First-principles data

Task: estimate the DFT (r2SCAN) result for Zn at the Ru(0001)/N-terminated wurtzite AlN(000-1) coincidence interface (one impurity atom per 0.76 nm², near-coincidence match of 4:3 surface cells, in-plane rotation 30°, misfit accommodated by straining AlN 0.5% and 0.5%) (remark: not checked against measurements; an idealized interface, with no sites tried inside the AlN; includes a transfer of charge that parted faces wouldn't have).
Answer: E_seg^FS, solute from a bulk substitutional site in Ru to the AlN fracture surface (negative = binding) -2.41 eV

Task: estimate the DFT (r2SCAN) result for Zr at the coincidence interface of Ru(0001) with Ta-terminated WC-type TaN(0001) (one solute atom per 1.01 nm², matched at 16:13 surface cells, rotated by 13.9°, TaN strained by 2.2% and 2.2%) (remark: not checked against measurements; an idealized interface, with no sites tried inside the TaN; the host has moments that may be an artifact; the conductor would break within itself first).
Answer: E_seg^FS, solute from a bulk substitutional site in Ru to the Ru fracture surface (negative = binding) -1.59 eV

Q: What does r²SCAN+rVV10 give for Sn at the coincidence interface of Ru(0001) with two sheets of graphene (1 solute per 0.82 nm², 13:16 surface-cell coincidence, twist 13.9°, graphene strain -1% and -1%) (remark: not checked against measurements; an idealized interface, with no sites tried inside the graphene)?
A: The free-surface segregation energy from a substitutional site in bulk Ru (negative if bound) (solute on the graphene fracture surface) is 2.27 eV.